Formula  System  Functional  Weight of Re-centered 6s orbitals in the relaxed anion's excess-electron orbital [%]  Weight of Re-centered 5d orbitals in the relaxed anion's excess-electron orbital [%]  Weight of S-centered 3p orbitals in the relaxed anion's excess-electron orbital [%]  Root-mean-square orbital radius r_rms of the excess electron (relaxed anion) [Å]
gaseous ReS2  name: rhenium disulfide  ωB97M-V//ωB97X-D3(BJ)  45  45  8  1.7